First-principles data

non-crystalline InGaZnO₄ carrying 6.9 OH per nm² of surface, Ga atom (bonded to 3 C, and to O of the surface) of intact adsorbed GaEt3, coverage 0.86 per nm² by HSE06 ΔSCF on r2SCAN+rVV10 geometries (remark: its lab check passed, but had no case like this; one small patch, and a learned potential made the glass; the surface is metastable, as it has a lower form) => Ga 2p3/2 CLS relative to the substrate component -1.00 eV